DFT results

CaLa2Li3 (space group P4/mmm) was studied in SevenNet-0 (machine-learned potential), where its E_form equals 0.11 eV per atom.
PbSiC (space group Imm2) was studied in vdW-DF-cx, where its E_form equals 0.97 eV per atom.
Cd₄Mg₂S₃Se₃ (space group P3m1) was studied in PET-MAD-S 1.6 (machine-learned potential), where its E_form equals -1.05 eV per atom.
Within r²SCAN, Ti₄N (space group Pm3̄m) is found to have an E_form of -0.84 eV per atom.
CsB2NbO6 (space group R-3m) was studied in N12, where its E_form equals -2.55 eV per atom.
InSr₂O₃F (space group P4/nmm) was studied in SevenNet-0 (machine-learned potential), where its E_form equals -2.56 eV per atom.
MoTi₅ (space group P4/mmm) was studied in PET-MAD-S 1.6 (machine-learned potential), where its E_form equals 0.01 eV per atom.
Within PET-MAD-S 1.6 (machine-learned potential), In4PAs2Sb (space group Pmm2) is found to have an E_form of -0.32 eV per atom.
Within LAK, Al₃NiCoRu (space group P4mm) (remark: doubtful: it includes the strain energy of another functional's geometry) is found to have an E_form of -0.61 eV per atom.
Within r²SCAN, NbAu₃Se₂Te₂ (space group Cmm2) is found to have an E_form of -0.36 eV per atom.
Within r2SCAN+SOC, HfNbCSn (space group P6̄m2) is found to have an E_form of -0.67 eV per atom.
Within DFT-LDA, ordered CdSe₀.₆₂₅Te₀.₃₇₅ (space group P3m1) (remark: doubtful: it includes the strain energy of another functional's geometry) is found to have an E_form of -0.44 eV per atom.
Within DFT-LDA, SnRhZrLi (space group F4̄3m) is found to have an E_form of -0.83 eV per atom.
Within GGA-PBEsol, ordered Mg₀.₄Zn₀.₆S₀.₂Te₀.₈ (space group R3m) is found to have an E_form of -0.57 eV per atom.
Within HSE, In4AsSb3 (space group P3m1) is found to have an E_form of -0.23 eV per atom.
Within rVV10, MoZrSe₂Te₂ (space group P3m1) is found to have an E_form of -0.58 eV per atom.
SnPbMg₂S₄ (space group P2/m) was studied in DFT-LDA (remark: doubtful: it includes the strain energy of another functional's geometry), where its E_form equals -1.02 eV per atom.
Within r2SCAN+SOC, SnZnAsSb (space group Cc) (remark: doubtful: it includes the strain energy of another functional's geometry) is found to have an E_form of -0.17 eV per atom.
Within GGA-PBEsol, Cd2Hg3Zn3Se8 (space group P3m1) is found to have an E_form of -0.44 eV per atom.
Sr2CaSb2 (space group Cmc21) was studied in r2SCAN+rVV10 (remark: doubtful: it includes the strain energy of another functional's geometry), where its E_form equals -1.21 eV per atom.
ScAuO2 (space group P63/mmc) was studied in GGA-PBEsol, where its E_form equals -2.26 eV per atom.
Within WC, In₄GeSb₂Te (space group I4̄2m) (remark: doubtful: it includes the strain energy of another functional's geometry) is found to have an E_form of -0.09 eV per atom.
Zr₅Sc (space group P6̄2m) was studied in PET-OMAD-S (machine-learned potential), where its E_form equals -0.02 eV per atom.
Within r2SCAN+D3(BJ), Zn₅MgTe₆ (space group P3m1) (remark: doubtful: it includes the strain energy of another functional's geometry) is found to have an E_form of -0.60 eV per atom.